Computed values

ordered BaTe$_{0.25}$Se$_{0.75}$ [Pm-3m] by MACE-MPA-0 (machine-learned potential) -> K$_{0}$ 35 GPa
Zn$_{2}$InAl$_{3}$O$_{8}$ [Cm] by MACE-MPA-0 (machine-learned potential) -> K$_{0}$ 177 GPa
Co9Rh [Amm2] by PET-OMat-S (machine-learned potential) -> K$_{0}$ 149 GPa
HfCoGe$_{2}$Si$_{2}$ [R3m] by MACE-MPA-0 (machine-learned potential) -> K$_{0}$ 119 GPa